{"compound": "RbThF5", "space_group": "P21/c", "method": "r²SCAN", "nuclear quadrupole coupling constant of ²²⁹Th [MHz]": 1548.9}